DFT results

We ran PBEsol ΔSCF on r2SCAN+rVV10 geometries on a surface Co atom (bonded to 7 Si, and to Si of the adsorbate; 0.4 Å below the adsorbate-free surface's top heavy atom) beside reacted SiHCl3 (split into Cl2Si (on Co and Si), H (on Si) and Cl (on Co and Si)) on clean CoSi2(111) with the surface stacking sequence Si/Co/Si (adsorbate coverage of 0.91 per nm²) (remark: its lab check passed, but had no case like this; other products may be lower) and found that its core-level Co 2p3/2 binding-energy shift (relative to the substrate's own line) is 0.33 eV.
We ran r2SCAN ΔSCF on r2SCAN+rVV10 geometries on a surface Co atom (bonded to 2 H and 9 Co; 0.1 Å above the adsorbate-free surface's top heavy atom; one of 2 alike) beside reacted H2 (split into 2 × H (on Co)) on bare Co(0001) (coverage 1.19 per nm²) (remark: other products may be lower; about the mean of a spin-split line) and found that its core-level Co 2p3/2 binding-energy shift (relative to the substrate's own line) is -0.10 eV, its initial-state part of the Co 2p3/2 shift (relative to the substrate's own line) is -0.09 eV and its final-state (screening) part of the Co 2p3/2 shift (relative to the substrate's own line) is -0.01 eV.